Simulation summary

Ir2SbY5 in I4/mcm, No. 140, La replacing Y (3-fold site), 5% La substitution by GGA-PBEsol -> D(E) averaged from about 0.4 eV below to about 0.4 eV above EF 0.865 states/eV per atom
C5HfNb2Ta2 in R-3m, No. 166, Zr replacing Ta, 1-in-8 replacement by r²SCAN+D3(BJ) -> D(E) averaged from about 0.4 eV below to about 0.4 eV above EF 0.278 states/eV per atom